hydroxylated α-cristobalite SiO$_2$(101) with 4.9 single silanols per nm², reaction O-SiMe3* + Al2Me6 → O-Al2Me5* + SiMe4 (inhibitor's displacement; following O-H* + SiMe3(NMe2) → O-SiMe3* + HNMe2; the grafted Si is bonded to one O of the surface), 1.63 nm² simulation cell by rev-vdW-DF2//r²SCAN+rVV10 (remark: not checked against measurements; a higher saddle may lie on the way) => activation barrier (from the adsorbed state) 2.13 eV, transition-state energy (relative to the separated reactants) 1.43 eV, reverse barrier (from the adsorbed products) 2.28 eV, overall barrier (largest rise from any state to a later one, desorption included) 2.13 eV